Computed values

With PBEsol + Landauer transport, we obtain for Cu solute at the (11-24)[1-100] STGB in hcp Ru (on Ru sites, solute coverage 1.55 atoms/nm²) (remark: the same calculation in r2SCAN missed its lab check on pure metals' clean boundaries; may not be converged) an added area-specific resistance vs. the undoped boundary of -0.054 fΩ m², a RA product of 0.687 fΩ m², a mean probability of electron backscattering at the interface of 54.7 % and a G/A (Landauer) of 0.7957 ×10¹⁵ S/m².
Calculations on ruthenium at the Σ5 [001](310) symmetrical tilt grain boundary in fcc rhodium (on Rh sites, solute coverage 1.09 atoms/nm²) with PBEsol + Landauer transport (remark: the same calculation in r2SCAN missed its lab check on pure metals' clean boundaries; may not be converged) yield an added area-specific resistance vs. the undoped boundary of 0.009 fΩ m², a RA product of 0.552 fΩ m², a mean probability of electron backscattering at the interface of 56.5 % and a G/A (Landauer) of 1.023 ×10¹⁵ S/m².